Formula, Space group, Case, Theory, Remark, Result
BN, "F-43m, No. 216", "manganese on the boron site (Mn_{B}), net spin 3 μB at charge +1 and 4 μB at charge 0, in a metastable form at charge +1", DFT-r2SCAN, "a lower electronic state was found; from an extrapolated curve; such barriers missed their lab check, and real ones can be far lower", "hole capture barrier Eb (classical, CCD, initial charge state q = 0) 0.42 eV"
beta-Ga2O3, "C2/m, No. 12", "zinc-hydrogen pair (Zn_{Ga}–H_{i}), on the Ga site with 4 O neighbours at a mean 1.84 Å, net spin 1 μB at charge +1 and 0 μB at charge 0", DFT-r2SCAN, "the host also self-traps holes; from an extrapolated curve; such barriers missed their lab check, and real ones can be far lower", "hole capture barrier Eb (classical, CCD, initial charge state q = 0) 0.16 eV; hole capture barrier from Marcus theory (initial charge state 0) 0.18 eV"
3C-SiC, F-43m, "Au on Si's site, net spin 1 μB at charge +2 and 2 μB at charge +1", HISS, "such barriers missed their lab check, and real ones can be far lower", "hole capture barrier Eb (classical, CCD, initial charge state q = +1) 0.01 eV; hole capture barrier from Marcus theory (initial charge state +1) 0.01 eV"
rutile GeO2, "P42/mnm, No. 136", "chromium on the germanium site (Cr_{Ge}), net spin 2 μB at charge 0 and 3 μB at charge -1", DFT-HSE06, "such barriers missed their lab check, and real ones can be far lower", "Eb,n (classical, CC diagram, q = 0 before capture) 0.51 eV; Marcus-theory energy barrier to electron capture, initial charge 0 0.53 eV; hole capture barrier Eb (classical, CCD, initial charge state q = -1) 0.14 eV; hole capture barrier from Marcus theory (initial charge state -1) 0.13 eV"
diamond-cubic Ge, -, "aluminum-aluminum pair (Al_{Ge}–Al_{Ge}), net spin 1 μB at charge -1 and 0 μB at charge -2", HISS, "the pair isn't bound at some charges; such barriers missed their lab check, and real ones can be far lower", "Eb,n (classical, CC diagram, q = -1 before capture) 0.12 eV; Marcus-theory energy barrier to electron capture, initial charge -1 0.16 eV; hole capture barrier from Marcus theory (initial charge state -2) 0.11 eV"
rock-salt MgO, -, "rhenium on the magnesium site (Re_{Mg}), net spin 2 μB at charge +3 and 3 μB at charge +2", DFT-r2SCAN, "the carrier changes its orbital on the way; from an extrapolated curve; such barriers missed their lab check, and real ones can be far lower", "hole capture barrier Eb (classical, CCD, initial charge state q = +2) 0.10 eV"
wurtzite GaN, "P63mc, No. 186", "boron-calcium pair (B_{Ga}–Ca_{Ga}), net spin 1 μB at charge 0 and 0 μB at charge -1", DFT-r2SCAN, "such barriers missed their lab check, and real ones can be far lower", "Eb,n (classical, CC diagram, q = 0 before capture) 0.54 eV"
wurtzite AlN, -, "aluminum antisite on the nitrogen site (Al_{N}), net spin 3 μB at charge +1 and 2 μB at charge 0", DD-r2SCAN, "the carrier changes its orbital on the way; from an extrapolated curve; such barriers missed their lab check, and real ones can be far lower", "Eb,n (classical, CC diagram, q = +1 before capture) 1.14 eV"